We ran r2SCAN+rVV10 on non-crystalline SnO2-ZrO2-Ga2O3 (molar ratio 67.7:26.5:5.8) (remark: a learned potential made the glass) and found that its ρ is 6.099 g/cm^3, its modulus of elasticity is 125 GPa, its average cation coordination number is 5.91, its average bond length is 2.072 angstrom and its formation energy per atom (E_form) is -2.22 eV atom⁻¹.
We ran r2SCAN+rVV10 on amorphous Hf65La19Mg16 oxynitride with 29% N (remark: a learned potential made the glass) and found that its ρ is 8.274 g/cm^3, its modulus of elasticity is 136 GPa, its average cation coordination number is 5.88, its average bond length is 2.199 angstrom and its formation energy per atom (E_form) is -3.02 eV atom⁻¹.
When non-crystalline Ta2O5-La2O3-HfO2 (molar ratio 56.2:34.3:9.5) is calculated with r2SCAN+rVV10 (remark: a learned potential made the glass), the ρ is 7.420 g/cm^3, the modulus of elasticity is 86.9 GPa, the average cation coordination number is 6.41, the average bond length is 2.213 angstrom and the formation energy per atom (E_form) is -3.36 eV atom⁻¹.
When a-Fe65B24Si11 is calculated with r2SCAN (remark: a learned potential made the glass), the ρ is 6.826 g/cm^3, the mean coordination number is 11.8, the average bond length is 2.433 angstrom and the formation energy per atom (E_form) is -0.0362 eV atom⁻¹.
When amorphous Hf94Zr6 oxide is calculated with r2SCAN+rVV10 (remark: a learned potential made the glass), the ρ is 9.304 g/cm^3, the modulus of elasticity is 148 GPa, the average cation coordination number is 6.53, the average bond length is 2.108 angstrom and the formation energy per atom (E_form) is -3.72 eV atom⁻¹.
We ran r2SCAN+rVV10 on non-crystalline Te79Si21 (remark: a learned potential made the glass) and found that its ρ is 4.901 g/cm^3, its modulus of elasticity is 17.5 GPa, its mean coordination number is 2.50, its average bond length is 2.633 angstrom and its formation energy per atom (E_form) is 0.0474 eV atom⁻¹.
When non-crystalline Sc2O3-doped Al2O3 (8 mol% Sc2O3) is calculated with r2SCAN+rVV10 (remark: a learned potential made the glass), the ρ is 3.200 g/cm^3, the modulus of elasticity is 156 GPa, the average cation coordination number is 4.65, the average bond length is 1.837 angstrom and the formation energy per atom (E_form) is -3.27 eV atom⁻¹.
When amorphous La45Hf30Al18Zr7 oxide is calculated with r2SCAN+rVV10 (remark: a learned potential made the glass), the ρ is 6.756 g/cm^3, the modulus of elasticity is 106 GPa, the average cation coordination number is 6.23, the average bond length is 2.270 angstrom and the formation energy per atom (E_form) is -3.68 eV atom⁻¹.
We ran r2SCAN+rVV10 on non-crystalline Te58Si30Ge12 (remark: a learned potential made the glass) and found that its ρ is 4.502 g/cm^3, its modulus of elasticity is 22.0 GPa, its mean coordination number is 2.84, its average bond length is 2.544 angstrom and its formation energy per atom (E_form) is 0.0371 eV atom⁻¹.
When non-crystalline Ga2O3-In2O3-SiO2 (molar ratio 33.3:33.3:33.3) is calculated with r2SCAN+rVV10 (remark: a learned potential made the glass), the ρ is 5.299 g/cm^3, the modulus of elasticity is 97.8 GPa, the average cation coordination number is 4.83, the average bond length is 1.968 angstrom and the formation energy per atom (E_form) is -2.12 eV atom⁻¹.
We ran r2SCAN+rVV10 on non-crystalline Al2O3-TiO2-WO3 (molar ratio 39.9:51.7:8.4) (remark: a learned potential made the glass) and found that its ρ is 3.869 g/cm^3, its modulus of elasticity is 130 GPa, its average cation coordination number is 5.06, its average bond length is 1.872 angstrom and its formation energy per atom (E_form) is -3.15 eV atom⁻¹.
We ran r2SCAN+rVV10 on non-crystalline Te56S20Sb15Ge9 (remark: a learned potential made the glass) and found that its ρ is 5.127 g/cm^3, its modulus of elasticity is 19.7 GPa, its mean coordination number is 2.45, its average bond length is 2.664 angstrom and its formation energy per atom (E_form) is -0.0345 eV atom⁻¹.
When non-crystalline SiO2-Al2O3 (molar ratio 81:19) is calculated with a learned potential, the ρ is 2.340 g/cm^3, the atomic density is 70.01 atoms/nm³ and the average cation coordination number is 4.045.
We ran r2SCAN+rVV10 on non-crystalline Ta2O5-La2O3 (molar ratio 87:13) (remark: a learned potential made the glass) and found that its ρ is 7.312 g/cm^3, its modulus of elasticity is 86.3 GPa, its average cation coordination number is 5.84, its average bond length is 2.058 angstrom and its formation energy per atom (E_form) is -3.13 eV atom⁻¹.
We ran r2SCAN on a-Zr55Ti45 (remark: a learned potential made the glass) and found that its ρ is 5.784 g/cm^3, its mean coordination number is 12.0, its average bond length is 3.065 angstrom and its formation energy per atom (E_form) is 0.137 eV atom⁻¹.
We ran r2SCAN+rVV10 on non-crystalline Y0.39Hf0.31Zr0.3O1.12N0.46 (remark: a learned potential made the glass) and found that its ρ is 6.713 g/cm^3, its modulus of elasticity is 135 GPa, its average cation coordination number is 6.02, its average bond length is 2.206 angstrom and its formation energy per atom (E_form) is -3.14 eV atom⁻¹.
We ran a learned potential on non-crystalline Si0.94Al0.06O1.72N0.17 and found that its ρ is 2.322 g/cm^3, its atomic density is 69.76 atoms/nm³ and its average cation coordination number is 3.993.
We ran r2SCAN+rVV10 on non-crystalline HfO2-SrO-SiO2-ZrO2 (molar ratio 52:19:18:11) (remark: a learned potential made the glass) and found that its ρ is 6.654 g/cm^3, its modulus of elasticity is 99.5 GPa, its average cation coordination number is 6.07, its average bond length is 2.173 angstrom and its formation energy per atom (E_form) is -3.53 eV atom⁻¹.
We ran r2SCAN+rVV10 on amorphous Si69B24Al7 oxide (remark: a learned potential made the glass) and found that its ρ is 2.186 g/cm^3, its modulus of elasticity is 53.5 GPa, its average cation coordination number is 3.74, its average bond length is 1.579 angstrom and its formation energy per atom (E_form) is -2.88 eV atom⁻¹.
When a-Co63Fe27Nb10 is calculated with r2SCAN (remark: a learned potential made the glass), the ρ is 8.549 g/cm^3, the mean coordination number is 12.7, the average bond length is 2.580 angstrom and the formation energy per atom (E_form) is 0.0720 eV atom⁻¹.
We ran r2SCAN+rVV10 on amorphous Al45Si32Na23 oxide (remark: a learned potential made the glass) and found that its ρ is 2.574 g/cm^3, its modulus of elasticity is 82.3 GPa, its average cation coordination number is 4.45, its average bond length is 1.920 angstrom and its formation energy per atom (E_form) is -2.99 eV atom⁻¹.
When non-crystalline In2O3-SiO2-SnO2 (molar ratio 46:38:16.1) is calculated with r2SCAN+rVV10 (remark: a learned potential made the glass), the ρ is 5.652 g/cm^3, the modulus of elasticity is 94.1 GPa, the average cation coordination number is 5.20, the average bond length is 2.037 angstrom and the formation energy per atom (E_form) is -2.11 eV atom⁻¹.
When non-crystalline ZnO-GeO2-In2O3 (molar ratio 69.8:26:4.2) is calculated with r2SCAN+rVV10 (remark: a learned potential made the glass), the ρ is 5.255 g/cm^3, the modulus of elasticity is 80.4 GPa, the average cation coordination number is 4.36, the average bond length is 1.957 angstrom and the formation energy per atom (E_form) is -1.65 eV atom⁻¹.
When amorphous Sn78In11Mg11 oxide is calculated with r2SCAN+rVV10 (remark: a learned potential made the glass), the ρ is 6.393 g/cm^3, the modulus of elasticity is 134 GPa, the average cation coordination number is 5.81, the average bond length is 2.076 angstrom and the formation energy per atom (E_form) is -1.85 eV atom⁻¹.
We ran r2SCAN+rVV10 on non-crystalline B0.5Si0.5O0.786N0.643 (remark: a learned potential made the glass) and found that its ρ is 2.293 g/cm^3, its modulus of elasticity is 96.2 GPa, its average cation coordination number is 3.46, its average bond length is 1.569 angstrom and its formation energy per atom (E_form) is -1.87 eV atom⁻¹.
We ran r2SCAN+rVV10 on amorphous Si77Ca23 oxynitride with 18% N (remark: a learned potential made the glass) and found that its ρ is 2.638 g/cm^3, its modulus of elasticity is 87.1 GPa, its average cation coordination number is 4.42, its average bond length is 1.888 angstrom and its formation energy per atom (E_form) is -2.69 eV atom⁻¹.
When amorphous Si34Ge33Te33 is calculated with r2SCAN+rVV10 (remark: a learned potential made the glass), the ρ is 4.602 g/cm^3, the modulus of elasticity is 47.4 GPa, the mean coordination number is 3.33, the average bond length is 2.511 angstrom and the formation energy per atom (E_form) is 0.110 eV atom⁻¹.
We ran r2SCAN+rVV10 on non-crystalline Hf0.5La0.39Al0.11O1.43N0.21 (remark: a learned potential made the glass) and found that its ρ is 7.616 g/cm^3, its modulus of elasticity is 114 GPa, its average cation coordination number is 6.10, its average bond length is 2.253 angstrom and its formation energy per atom (E_form) is -3.41 eV atom⁻¹.
We ran r2SCAN+rVV10 on non-crystalline SnO2-ZnO (45 mol% ZnO, balance SnO2) (remark: a learned potential made the glass) and found that its ρ is 6.336 g/cm^3, its modulus of elasticity is 117 GPa, its average cation coordination number is 5.28, its average bond length is 2.048 angstrom and its formation energy per atom (E_form) is -1.70 eV atom⁻¹.
When amorphous Si65Ba23Al12 oxide is calculated with r2SCAN+rVV10 (remark: a learned potential made the glass), the ρ is 3.223 g/cm^3, the modulus of elasticity is 58.0 GPa, the average cation coordination number is 4.78, the average bond length is 2.064 angstrom and the formation energy per atom (E_form) is -3.12 eV atom⁻¹.
When amorphous As27S56.9Se16.1 is calculated with a learned potential, the ρ is 3.021 g/cm^3, the atomic density is 35.55 atoms/nm³ and the mean coordination number is 2.268.
When amorphous La75Zr19Al6 oxynitride with 46% N is calculated with r2SCAN+rVV10 (remark: a learned potential made the glass), the ρ is 5.917 g/cm^3, the modulus of elasticity is 80.4 GPa, the average cation coordination number is 5.63, the average bond length is 2.402 angstrom and the formation energy per atom (E_form) is -2.61 eV atom⁻¹.